Simulation summary

Task: estimate the DFT-r2SCAN result for YZrAg4 [P4/mmm].
Answer: intraband plasma frequency 3.08 eV, root-mean-square Fermi velocity 4.89 ×10⁵ m/s, ρλ 26.8 ×10⁻¹⁶ Ω m², minimum plasma energy ħω_p 1.79 eV, largest principal plasma frequency 3.56 eV and best-axis ρλ 20.6 ×10⁻¹⁶ Ω m²

Task: estimate the r2SCAN+rVV10 result for C30H24N10O2 [P-1].
Answer: atomic volume 9.4 Å^3/atom

Task: estimate the DFT-r2SCAN result for Cs2ZrGe3O9 [P6_3/m].
Answer: energy separation ΔE to the next valence band 0.00 eV

Task: estimate the DFT-r2SCAN result for Ti2CrIr2AgAl2 [P-4m2].
Answer: atomic volume 14.5 Å^3/atom

Q: What does DFT-r2SCAN give for Mn4Pd5Au [C2/m]?
A: The formation energy from the elements is -0.49 eV atom⁻¹.

Task: estimate the r2SCAN+rVV10 result for ZrP2S6 [Fdd2].
Answer: formation energy from the elements -0.78 eV atom⁻¹

Q: What does DFT-r2SCAN give for Ti2MoCu [P4/mmm]?
A: The imaginary part of the interband dielectric function at 3 eV is 18 and the imaginary part of the interband dielectric function at 5 eV is 13.

Q: What does r2SCAN+rVV10 give for C10H22Cl4Cu2N2 [P2_1/c]?
A: The energy separation ΔE to the next valence band is 0.00 eV.

Q: What does r2SCAN+rVV10 give for FrRb2Br3 [P-3m1]?
A: The me* is 0.38 m_0.

Task: estimate the r2SCAN+rVV10 result for MgZnSe2 [P3m1].
Answer: bulk modulus K 58 GPa

Q: What does r2SCAN+rVV10 shifted to the HSE06 gap give for Sr2MnSnSe5 [Cmc21]?
A: The calculated absorption onset energy minus bandgap is 0.05 eV, the direct optical absorption onset E_onset at 10 μm⁻¹ is 2.13 eV, the direct absorption coefficient at 589 nm is 9.7 per μm and the ideal solar cell efficiency η (thickness L = 0.5 μm, direct absorption) is 21.7 %.

Q: What does DFT-r2SCAN give for BaSrNi2P2 [P-3m1]?
A: The shear elastic modulus is 40.8 GPa, the E is 104 GPa, the ν is 0.28, the density is 5.35 g/cc, the bulk modulus (K) is 79.0 GPa and the universal anisotropy index (5G_V/GR + KV/KR − 6) is 0.09.

Task: estimate the DFT-r2SCAN result for Hf5Fe6Al [Immm].
Answer: Hf–Fe nearest-neighbor distance 2.59 Å and Fe–Al nearest-neighbor distance 2.67 Å

Task: estimate the DFT-r2SCAN result for WCoB [P2_1/m].
Answer: calculated band gap with SOC 0.00 eV

Q: What does DFT-r2SCAN give for Au2SbTe [R3m]?
A: The Re(ε) at 633 nm is -24 and the imaginary part of the dielectric function at 633 nm is 29.

Task: estimate the DFT-r2SCAN result for Sb3O4F [P2_1/c].
Answer: electron occupation of the 2p subshell per fluorine atom 5.6 and barycentre of the filled part of the F 2p band referenced to the valence band edge Ev -4.05 eV